DFT results

V4FeW3 intermetallic (space group Im-3m, no. 229) by DFT (r2SCAN) -> DOS near EF (about ±0.4 eV) 0.569 states/eV per atom, ω_max(Γ) of the simulation cell 326.2 cm-1
barium yttrium antimonide (BaYSb) (space group P4/nmm, no. 129) by DFT (r2SCAN) -> softest optical mode frequency at q = 0 (negative if unstable) 53.17 cm-1